Within MACE-MPA-0 (machine-learned potential), Co4 Ge6 Hf1 in I-42m, tetragonal (+0.5% axial strain in the [110] direction) is found to have a cell volume per atom of 15 Å3/atom.